B2GP-PLYP-D3(BJ)//ωB97X-D3(BJ) predicts that the gas-phase dissociation Zr(NMe2)2(OH) → Zr(NMe2)2 + OH (remark: not checked against measurements; a ground state's spin is unsure) has a D_0 of 5.68 eV.
ωB97M-V//ωB97X-D3(BJ) gives AsOBr → AsO + Br (gas phase) (remark: not checked against measurements) a D_0 of 2.76 eV.
B2GP-PLYP-D3(BJ)//ωB97X-D3(BJ) gives SiClBr2I → SiClBr2 + I (gas phase) (remark: not checked against measurements) a D_0 of 2.99 eV.
r²SCAN-D4//ωB97X-D3(BJ) gives the gas-phase dissociation GePhCl3 → GeCl3 + Ph (remark: not checked against measurements) a D_0 of 3.41 eV.
B2GP-PLYP-D3(BJ)//ωB97X-D3(BJ) gives the loss of SiH3 from Si2H5(NiPr2) to give SiH2(NiPr2) in the gas phase (parent molecule: (diisopropylamino)disilane) (remark: not checked against measurements) a D_0 of 3.09 eV.
CCSD(T)//ωB97X-D3(BJ) predicts that (CF3)2CHOH → (CF3)2COH + H (gas phase) (parent molecule: hexafluoroisopropanol) (remark: not checked against measurements) has a D_0 of 4.13 eV.
r²SCAN-D4//ωB97X-D3(BJ) predicts that the gas-phase dissociation Al(MeCp) → Al + MeCp (remark: not checked against measurements) has a D_0 of 3.80 eV.
r²SCAN-D4//ωB97X-D3(BJ) gives SnH3(SiH3) → SnH2(SiH3) + H (gas phase) (remark: not checked against measurements) a D_0 of 3.03 eV.
r²SCAN-D4//ωB97X-D3(BJ) predicts that the gas-phase dissociation Ta(NtBu)Cl3 → Ta(NtBu)Cl2 + Cl (remark: not checked against measurements) has a D_0 of 4.97 eV.
PBE0-D3(BJ)//ωB97X-D3(BJ) predicts that the gas-phase dissociation AlMe2(OEt) → AlMe(OEt) + CH3 (remark: not checked against measurements) has a D_0 of 3.37 eV.
CCSD(T)//ωB97X-D3(BJ) predicts that the gas-phase dissociation V(O)Me → VMe + O (remark: not checked against measurements; some of this molecule's thresholds have a large triples correction) has a D_0 of 6.73 eV.
CCSD(T)//ωB97X-D3(BJ) gives WOF → WF + O (gas phase) (remark: not checked against measurements) a D_0 of 7.80 eV.
ωB97M-V//ωB97X-D3(BJ) predicts that TeI4 → TeI3 + I (gas phase) (remark: not checked against measurements) has a D_0 of 0.95 eV.
B2GP-PLYP-D3(BJ)//ωB97X-D3(BJ) gives MoH2Cl → MoHCl + H (gas phase) (remark: not checked against measurements) a D_0 of 2.40 eV.
ωB97M-V//ωB97X-D3(BJ) predicts that the gas-phase dissociation Zr(NMe2)(OH) → Zr(NMe2) + OH (remark: not checked against measurements; a ground state's spin is unsure; spin-contaminated) has a D_0 of 5.43 eV.
ωB97M-V//ωB97X-D3(BJ) gives the Mn + H dissociation channel of the isolated MnH molecule (remark: not checked against measurements; a ground state's spin is unsure) a D_0 of 1.44 eV.